Formula	Symmetry	Case	Method	Remark	Result
atomic F adsorbed on bare α-Al2O3(1-102)	-	θ = 0.82 nm⁻²	HSE06-D3//r2SCAN+rVV10	not checked against measurements; the gap nearly closes, so it's sensitive to the cell and method	electronic adsorption energy ΔE_ads, exothermic negative -2.33 eV; Ead referenced to 0.5 F2 -1.56 eV
non-crystalline In–Ga–Zn oxide with [In]:[Ga]:[Zn] = 1:4:1	-	O atom (neighbours Ga at 1.93 Å (which has 4 O), Zn at 1.97 Å (4 O), In at 2.24 Å (5 O), In at 2.25 Å (4 O); 2.79 Å from the defect) at an O vacancy (charge 0; the missing O was bonded to 1 In and 2 Ga; nearest metals In at 1.1 Å, Ga at 1.5 Å, Ga at 3.2 Å, Ga at 3.3 Å and Ga at 3.4 Å)	LAK ΔSCF on r2SCAN geometries	not checked against measurements; a learned potential made the glass; includes a lasting rearrangement of the glass	O 1s core-level shift (CLS) from the mean O binding energy in the pristine film 0.18 eV
CH2FCH + H⁺ + 2e⁻ channel in the electron ionization of gas-phase CH2FCH2	-	parent molecule: 2-fluoroethyl radical	ωB97M-V//ωB97X-D3(BJ)	not checked against measurements; a ground state's spin is unsure	thermochemical threshold at 0 K 18.10 eV
amorphous Si3N4 surface with 4.3 NH2 nm⁻² and 4.3 NH nm⁻²	-	reaction [C11H19O2]* + HfCl4 → Cl* + [C11H19O2]HfCl3 at a full inhibitor layer of 2,2,6,6-tetramethyl-3,5-heptanedione (enol) (bound by Hthd + NH2* → C11H19O2* + NH3; 1.7 per nm²), less one molecule per cell,, 1.16 nm² surface unit cell	optB88-vdW//r2SCAN+rVV10	not checked against measurements; its edge-sharing tetrahedra may be unusually reactive; one patch of a glass that a learned potential made; the reference layer relaxed to a lower form; the slab has a lower form	apparent barrier (transition state vs. separated reactants) 0.49 eV; transition-state energy relative to the adsorbed state 2.49 eV; E(adsorbed products) − E(separated reactants) -1.48 eV; energy of the separated products relative to the separated reactants -0.28 eV
[Ru(H2O)6]²⁺ + C6H5N3 ⇌ [Ru(C6H5N3)(H2O)5]²⁺ + H2O in water	-	ligand, in any protonation state: benzotriazole	ωB97M-V/SMD//B3LYP-D4 with no outer waters	this method missed its lab check; the method's mean absolute error on like measurements is 8.1 log units	log10 of the association constant at 25 °C 6.7; standard free energy of reaction (ΔG°_r, 25 °C) -38.3 kJ mol⁻¹
Hf0.5Zr0.5O2:Ga (Pca2₁, 6.25% cation-site substitution, 1.56% of O sites vacant for charge balance)	-	ε = +2% (biaxial), (111) film, Hf15Zr15Ga2O63 SQS supercell, uniform P reversal, spacer and polar layers trading places	HSE06 on r2SCAN+rVV10 geometries	not checked against measurements; probably an upper bound	barrier height for polarization switching 27.8 meV per formula unit
amorphous InGaZnO4	-	O atom (neighbours Zn at 1.89 Å (which has 4 O), Ga at 1.97 Å (6 O), In at 2.19 Å (6 O), In at 2.34 Å (7 O); 2.52 Å from the defect) at interstitial H (charge 0; as H on metal; nearest metals Zn at 1.8 Å, Zn at 2.3 Å, In at 3.2 Å, Ga at 3.2 Å and In at 3.3 Å)	LAK on r2SCAN geometries	a learned potential made the glass; the structure isn't a minimum in HSE06; this form is never the stable one in HSE06	contact hyperfine parameter for O-17 -37.5 MHz; principal ¹⁷O hyperfine coupling constant of smallest magnitude -18.4 MHz; intermediate-magnitude principal component of the oxygen-17 hyperfine interaction -18.6 MHz; largest-magnitude principal component of the oxygen-17 hyperfine interaction -75.4 MHz
amorphous In-Ga-Zn oxide (In:Ga:Zn = 2:1:3)	-	O atom (bonded to 3 In; to 4 In without the defect; 2.39 Å from the defect) at an O vacancy (charge +2; the missing O was bonded to 2 In, 1 Ga and 1 Zn; nearest metals In at 2.4 Å, In at 2.5 Å, Zn at 2.6 Å, Ga at 2.8 Å and Zn at 2.9 Å)	DFT (r2SCAN)	such values missed their lab check; a learned potential made the glass	¹⁷O quadrupolar coupling constant C_Q 4.93 MHz; ηQ 0.54
the gas-phase silylation ScCl3 + SiHCl3 → Sc(SiCl3)Cl2 + HCl	-	-	PBE0-D3(BJ)//ωB97X-D3(BJ)	not checked against measurements	H(products) − H(reactants) at 298 K 139.4 kJ mol⁻¹
scission of surface-bound CH2C(C)C(CH2)O into surface-bound CH2CO and CH2CC on Ru(10-11)	-	-	rev-vdW-DF2	-	transition-state C–C bond length for the bond being broken 1.92 Å; ν_imag of the transition state (magnitude, slab frozen) 424 cm⁻¹; q_Bader(ads) at the TS -1.24 e; ZPE(TS) − ZPE(reactant state) -0.06 eV
transition state of the gas-phase oxygen transfer Ru(tmm)(CO)2 + N2O → RuO(tmm)(CO)2 + N2	-	triplet path; tmm: trimethylenemethane	ωB97X-D3(BJ)	-	unsigned imaginary frequency νi 198 cm⁻¹; bond length d_Ru–N of the additional bond between the two reacting species 2.34 Å; Mayer bond index of the additional Ru–N bond joining the two reactants 0.18; overall charge on the first reactant's atoms by Hirshfeld (stockholder) partitioning 0.34 e; summed atomic spin populations Σρ_spin of the reactant 1 fragment 0.72
PbS (110) surface	Fm-3m	16.9 Å thick slab, relaxed (1×1) surface cell, cleaved between planes 2.11 Å apart, both surfaces terminated by Pb and S	DFT (r2SCAN)	may depend on the slab's thickness; may be a surface state	ionization potential (IP) of the highest occupied state 4.69 eV